MS2 run on rhombohedral KNbO3 (No. 160) finished: energy difference ΔE with respect to the P4mm phase = -1.91 meV/atom
DFT (r2SCAN) run on cubic PbTiO3 (Pm-3m), started as Pmmm finished: energy difference ΔE with respect to the P4mm phase = 21.38 meV/atom
rigid-ion Morse (force field) run on rhombohedral BaTiO3 (remark: doubtful) finished: energy difference ΔE with respect to the P4mm phase = -0.01 meV/atom
PBE+rVV10L run on SrTiO3 (No. 160) finished: energy difference ΔE with respect to the P4mm phase = -0.23 meV/atom
WC run on cubic CaTiO3 (Pm-3m) (remark: doubtful: it includes the strain energy of another functional's geometry) finished: energy difference ΔE with respect to the P4mm phase = 14.02 meV/atom
DFT (PBE) run on CuInO2 (No. 33) finished: energy difference ΔE with respect to the P4mm phase = -213.3 meV/atom
DFT (PBEsol) run on NaBiO2 (No. 166) (remark: doubtful: it includes the strain energy of another functional's geometry) finished: energy difference ΔE with respect to the P4mm phase = 103.7 meV/atom
optB88-vdW run on BaHfS3 (No. 140) (remark: doubtful: it includes the strain energy of another functional's geometry) finished: energy difference ΔE with respect to the P4mm phase = -23.71 meV/atom
DFT (LDA) run on WTeO6 (R-3) (remark: doubtful: it includes the strain energy of another functional's geometry) finished: energy difference ΔE with respect to the P4mm phase = -53.72 meV/atom
DFT (PBEsol) run on cubic perovskite SrHfO3 finished: energy difference ΔE with respect to the P4mm phase = 0.21 meV/atom
DFT (LDA) run on Ba2SnTiO6 (P4mm), started as Pm (remark: doubtful: it includes the strain energy of another functional's geometry) finished: energy difference ΔE with respect to the P4mm phase = 0.03 meV/atom
SevenNet-l3i5+D3(BJ) (machine-learned potential) run on AgBiO2 (No. 166) finished: energy difference ΔE with respect to the P4mm phase = -131.0 meV/atom
DFT (PBE) run on ordered PbHf0.5Ti0.5O3 (No. 160) finished: energy difference ΔE with respect to the P4mm phase = 11.99 meV/atom, m_h* (harmonic average over directions) = 0.668 m₀
DFT (r2SCAN) run on CuPt-ordered InAs0.5Sb0.5 finished: energy difference ΔE with respect to the P4mm phase = -242.1 meV/atom
SevenNet-0+D3(BJ) (machine-learned potential) run on ordered KTa0.5Nb0.5O3 (No. 225) finished: energy difference ΔE with respect to the P4mm phase = 1.67 meV/atom
PBE+D3 run on AgIn (No. 99), started as Cmm2 (remark: doubtful: it includes the strain energy of another functional's geometry) finished: energy difference ΔE with respect to the P4mm phase = -0.08 meV/atom